{"compound": "α-cristobalite SiO2(101) surface with 4.9 single silanol groups/nm²", "system": "reaction B-O-H* + SiCl4 → B-O-SiCl3* + HCl (next cycle's ligand exchange; following O-H* + BCl3 → O-BCl2* + HCl and then O-BCl2* + H2O → O-BCl(OH)* + HCl and then O-BCl(OH)* + H2O → O-B(OH)2* + HCl; the grafted B is bonded to one O of the surface), cell area 1.63 nm²", "method": "transition-state theory on HSE06-D3(BJ)//r2SCAN+rVV10", "remark": "r2SCAN+rVV10 missed its lab check on barriers", "log10 of the gas-surface reaction rate per available site (s⁻¹) at a reactant partial pressure of 1 Torr and 100 °C": -8.1, "log10 of the gas-surface reaction rate per available site (s⁻¹) at a reactant partial pressure of 1 Torr and 200 °C": -6.2, "log10 of the gas-surface reaction rate per available site (s⁻¹) at a reactant partial pressure of 1 Torr and 300 °C": -5.0, "log10 of the gas-surface reaction rate per available site (s⁻¹) at a reactant partial pressure of 1 Torr and 400 °C": -4.0, "log10 of the rate constant (s⁻¹) for reaction from the adsorbed state at 100 °C": -3.5, "log10 of the rate constant (s⁻¹) for reaction from the adsorbed state at 200 °C": -0.4}
{"compound": "cluster of 6 Sb atoms on W(110) precovered with 0.5 ML of O at threefold sites in a (2×1) pattern", "system": "lowest-energy flat-lying configuration", "method": "r2SCAN+rVV10", "remark": "the flat form isn't level", "closest Sb···Sb contact within the cluster [Å]": 2.87, "distance to the nearest surface O atom [Å]": 2.13, "Σq_Bader over the cluster atoms [e]": 0.25, "net Hirshfeld spin moment of the cluster [Bohr magnetons]": 0.0, "adhesion energy from a single-point free-cluster reference at the supported geometry (positive if bound) [eV]": 11.08}
{"compound": "Br-covered GaAs(110) at a coverage of 3.0 Br atoms/nm², starting from the clean surface", "system": "removal of one surface atom as GaBr3(g), 1.35 nm² supercell", "method": "HSE06//r2SCAN+rVV10", "remark": "not checked against measurements; a rebuilt layer, which a real surface needn't reach; an upper bound", "removal energy at the easiest site found, with any ligands taken from the surface [eV]": 3.74}
{"compound": "gaseous TaH3F2", "method": "ωB97X-D3(BJ)", "electric dipole moment [D]": 1.31}
{"compound": "fluorite calcium difluoride", "system": "H-Y pair (H_i–Y_Ca), ground-state configuration in each charge state", "method": "HSE06 hybrid DFT", "remark": "not checked against measurements", "Ω_rel at q = 0 [Å3]": 2.6, "min. slope of formation energy vs. (001) biaxial tensile strain across orientational variants of the defect, charge 0 [meV/%]": -33, "maximum dE_f/dε over defect orientations for biaxial tensile strain in the (001) plane, charge state 0 [meV/%]": -13, "dE_f/dε for uniaxial stress ∥ [110] (ε > 0 in tension, q = 0, min. over orientations) [meV/%]": -8, "strain sensitivity of the defect formation energy under [110] uniaxial tensile stress, signed maximum over orientations (q = 0) [meV/%]": -3}
{"compound": "the aqueous oxidation of the Si-Ge bond of Si(GeH3)(OH)2-GeH3 (a cluster model of SiGe) by HO2⁻", "system": "1 further explicit water, etchant at 1 mol/L, multistep oxidation", "method": "ωB97M-V/SMD//B3LYP-D4", "remark": "this method missed its lab check; the change with temperature is unreliable; with so few waters the barrier may be far off; ωB97M-V's barriers for Ge and SiGe are far above those from measured etch rates", "Gibbs free energy of activation ΔG‡ at 80 °C for the greatest climb from the reactants or any previously reached minimum [kJ/mol]": 30.4, "log10 of the Eyring rate constant per bond (s⁻¹) at 80 °C and 1 M etchant": 8.4}
{"compound": "additional He atom in a-Ti37Al27C36", "system": "without quantum tunnelling, averaged across cells", "method": "r2SCAN + harmonic transition-state theory", "remark": "not checked against measurements; a site's energy may be too low, if the glass itself settled; a cell of the glass isn't fully settled; the settled glass's own saddles weren't calculated, which makes the barrier unsure; a most stable site has a host atom moved to another place, and a lower one may have been missed; for H in metallic glasses such barriers are mostly above the measured ones; a learned potential made the glass; may be off by several orders of magnitude", "log10 diffusivity (m²/s, 25 °C)": -30.4, "log10 diffusivity (m²/s, 100 °C)": -25.6, "log10 diffusivity (m²/s, 400 °C)": -17.1}
{"compound": "amorphous In-Zn oxide (In:Zn = 1:2)", "system": "Zn atom (neighbours O at 1.93, 1.99, 2.15 and 2.38 Å; H at 1.68 Å; nearest metal Zn at 2.62 Å; 1.68 Å from the defect) at an O vacancy holding two H (charge 0; as two H on metals; the missing O was bonded to 2 In and 2 Zn; nearest metals In at 2.1 Å, Zn at 2.2 Å, Zn at 2.4 Å, In at 2.8 Å and Zn at 3.0 Å)", "method": "LAK on r2SCAN geometries", "remark": "such values missed their lab check; a learned potential made the glass; includes a lasting rearrangement of the glass", "⁶⁷Zn NMR quadrupolar coupling parameter C_Q [MHz]": -19.8, "η (EFG)": 0.43}
{"compound": "β-Si3N4", "space_group": "P63/m", "system": "interstitial Ir, charge -2, spin 1/2, about C3h symmetry, nucleus: Si with 4 N at 1.71 to 1.74 Å, 3.98 Å from the atom with the most spin, mean of 6 alike", "method": "HSE06 hybrid DFT", "remark": "this charge is never the stable one; the isotropic part lacks core polarization", "²⁹Si Fermi contact term [MHz]": 1.09, "anisotropic part b of the silicon-29 hyperfine interaction (where A∥ = a + 2b) [MHz]": -0.34}
{"compound": "Ir(CH2CHCH2)(CH2CHCH) on Al/Ir-terminated IrAl(110) with 5.9 preadsorbed AlCl per nm²", "system": "supercell area of 1.02 nm²", "method": "rev-vdW-DF2", "remark": "the layer rearranges into a higher form than its reference, and a lower one may exist; an adsorbed state may be short-lived", "net atoms-in-molecules (AIM) charge of the adsorbate [e]": -1.84, "Δφ on adsorption [eV]": -1.16, "ω_max of the adsorbate (harmonic) [cm^-1]": 3221}
{"compound": "gas-phase silyl group transfer between InF3 and SiHCl3 producing In(SiCl3)F2 and HF", "method": "CCSD(T)//ωB97X-D3(BJ)", "remark": "not checked against measurements", "298 K reaction enthalpy [kJ/mol]": 0.4}
{"compound": "monoclinic zirconium(IV) oxide", "space_group": "P2_1/c", "system": "La-Cl pair (La_Zr–Cl_O), charge -1, spin 1/2, on the O site with 3 Zr at a mean 2.09 Å, about C1 symmetry, nucleus: O with 4 Zr at 2.11 to 2.38 Å, 2.13 Å from the atom with the most spin", "method": "HSE06 hybrid DFT", "a_iso(¹⁷O) [MHz]": 2.43, "A_dip(¹⁷O) (A∥ = A_iso + 2A_dip) [MHz]": -5.99, "net spin within the atom's Voronoi cell [electrons]": 0.066, "p contribution to the site's PAW-sphere spin magnetisation [electrons]": 0.010}
{"compound": "gas-phase dissociation SeMe(OtBu) → SeMe + OtBu", "method": "B2GP-PLYP-D3(BJ)//ωB97X-D3(BJ)", "remark": "not checked against measurements", "bond dissociation energy (BDE) at 0 K [eV]": 2.32}
{"compound": "pristine β-Ga2O3(010)", "system": "surface O atom (bonded to H and 2 Ga; level with the adsorbate-free surface's top heavy atom) beside reacted HBr (split into Br (on Ga) and H (on O)), adsorbate coverage of 0.73 per nm²", "method": "r2SCAN on r2SCAN+rVV10 geometries", "remark": "the surface is metastable, as it has a lower form; other products may be lower", "Bader effective charge of oxygen in the ground state [e]": -1.29, "Bader charge of O with the core hole (hole charge included) [e]": -0.81}
{"compound": "trigonal Ta2C (ditantalum carbide)", "space_group": "P-3m1", "system": "substitutional Pt impurity at the C site", "method": "r2SCAN meta-GGA", "remark": "not checked against measurements", "solution energy of Pt relative to bulk Pt and diamond [eV]": 6.61}
{"compound": "Ni(PF3)4(g) + SiH4(g) → NiSi(s) + 4 PF3(g) + 2 H2(g)", "method": "optB88-vdW//rev-vdW-DF2", "remark": "this method missed its lab check, putting depositions too far uphill", "reaction Gibbs energy at 200 °C with all gaseous species at partial pressures of 1 bar [eV]": -2.22, "reaction Gibbs energy at 300 °C with all gaseous species at partial pressures of 1 bar [eV]": -2.79, "reaction Gibbs energy at 400 °C with all gaseous species at partial pressures of 1 bar [eV]": -3.36}